Computed values

With DFT (r2SCAN), we obtain for a HfCu2S3(110) slab (space group #12) (slab thickness = 7.2 Å) an ionization potential (IP) of 5.47 eV.
With HISS+SOC, we obtain for an ordered InP0.6Sb0.4(100) slab (space group #5) (slab thickness = 19.4 Å) an ionization potential (IP) of 4.77 eV.
Calculations on a Bi2ZnF8(010) slab (space group #12) (slab thickness = 7.3 Å) with hybrid DFT (HSE06) yield an ionization potential (IP) of 8.57 eV.
With r2SCAN+rVV10, we obtain for the (010) surface of Cd4S3Te (space group Cm) (4.2 Å film) an ionization potential (IP) of 6.20 eV.
Calculations on a PdTl2ClBr3(010) slab (space group #38) (slab thickness = 20.2 Å) with optB88-vdW yield an ionization potential (IP) of 5.27 eV.
Calculations on a Zn3HgSSe3(010) slab (space group #8) (slab thickness = 6.0 Å) with DFT (LDA) yield an ionization potential (IP) of 5.90 eV.
Calculations on a Pb2OF2(100) slab (space group #137) (slab thickness = 8.2 Å) with hybrid DFT (HSE06) yield an ionization potential (IP) of 7.06 eV.
With optPBE-vdW, we obtain for an ordered Ba0.5Ca1.5Ge(110) slab (space group #26) (slab thickness = 13.0 Å) an ionization potential (IP) of 2.69 eV.
Calculations on a HgScRbBr6(11-20) slab (space group #149) (slab thickness = 14.1 Å) with HSEsol yield an ionization potential (IP) of 7.71 eV.
With vdW-DF3-opt1, we obtain for a sheet of TiSn4Se10 an ionization potential (IP) of 5.95 eV.
Calculations on an OsK2RbO4(100) slab (space group #119) (slab thickness = 12.7 Å) with DFT (r2SCAN) yield an ionization potential (IP) of 3.49 eV.
With DFT (PBEsol), we obtain for the (0001) surface of Ba3AlN3 (space group P63/m) (11.1 Å film) an ionization potential (IP) of 2.85 eV.
Calculations on the (10-10) surface of Cs2PbCl6 (space group P-3m1) (12.6 Å film) with DFT (LDA) yield an ionization potential (IP) of 6.38 eV.
Calculations on a Zn2CdMg2Se5(100) slab (space group #44) (slab thickness = 8.2 Å) with HISS yield an ionization potential (IP) of 6.86 eV.
Calculations on an ultrathin sheet of ReWTaS6 (space group #8) (N = 3 layers) with rVV10 (remark: doubtful) yield an ionization potential (IP) of 5.27 eV.
Calculations on a thin (001)-oriented layer of ZnNaKSe2 (roughly 8 angstroms thick, using the ordered phase's crystallographic axes, outermost selenium atoms replaced by tellurium) with DFT (r2SCAN) yield an ionization potential (IP) of 4.94 eV.